Calculations on orthorhombic ZrNbCN [Pmm2, no. 25] (SL with (m, n) = (2, 2)) with DFT (PBE) yield a mass density of 7.380 g cm⁻³, an avg. NN distance rNN of 2.244 Å, a length of lattice vector a of 3.231 Å, a b lattice parameter of 4.523 Å, a lattice parameter c of 6.472 Å and an average nearest-neighbor distance around N (CN = 6) of 2.304 Å.
With DFT (PBE), we obtain for rhombohedral GaInAsSb [R3m, no. 160] (remark: doubtful: it includes the strain energy of another functional's geometry) a formation energy per atom of -0.2 eV/atom.